First-principles data

BaPdP in P6₃/mmc by DFT-r2SCAN → magnetization M 0.0 Bohr magnetons per atom
AlTh2TaO8 in P2 by DFT-r2SCAN → magnetization M 0.0 Bohr magnetons per atom
HfAu4 in C2/c by DFT-r2SCAN → magnetization M 0.0 Bohr magnetons per atom
ScRhBi in F-43m by r2SCAN+rVV10 → magnetization M 0.0 Bohr magnetons per atom